interstitial N at the (111) twin boundary in MnP-type NiSi, one solute atom per 1.14 nm² / r²SCAN (remark: not checked against measurements) / segregation energy from an interstitial site in bulk NiSi (negative if bound) (most stable site): -1.10 eV